First-principles data

When TaMo2GeSi5 (Cm, No. 8) is calculated with MACE-MPA-0 (machine-learned potential), the formation energy is -0.40 eV per atom.